| Compound | Symmetry | System | Method | Remark | Electron affinity [eV] |
|---|---|---|---|---|---|
| SnGeSeTe(010) surface | Cc | 12.6-Å-thick slab | HISS | - | 4.1 |
| RhGaSe3 | - | neutral Se vacancy (next to 1 Ga and 3 Rh) in a sheet, 20-atom cell | HSE06 | doubtful | 4.3 |
| Y₂Se₂Te(100) surface | Immm | 8.4-Å-thick slab | HSE06 | - | 3.2 |
| ZnVO₃(010) surface | Cmcm | 15.2-Å-thick slab | r2SCAN | - | 4.4 |
| SrCaCu₂As₂(112̄0) surface | P3̄m1 | 4.2-Å-thick slab | HSE06 | - | 2.6 |
| Rb₂PBr₅(100) surface | I4mm | 7.7-Å-thick slab | r2SCAN | - | 3.0 |
| SrAl₂As₂(112̄0) surface | P6₃/mmc | 8.0-Å-thick slab | PBEsol+D3(BJ) | - | 3.0 |
| SrSiAs2 | I-42d | (110) surface, 12.6 Å film | PBEsol+D3(BJ) | - | 3.1 |
| CsHg₂GaTe₄(001) surface | I222 | 18.9-Å-thick slab | PBEsol | - | 4.0 |
| In3PAs2 | Imm2 | (100) surface, 6.4 Å film | WC | - | 4.4 |
| BaSbO2Cl | Cmcm | (100) surface, 11.6 Å film | r2SCAN+D3(BJ) | - | 2.7 |
| antifluorite Mg₂Ge(111) surface | - | 3.7-Å-thick slab | HSE06@PBE | - | 2.6 |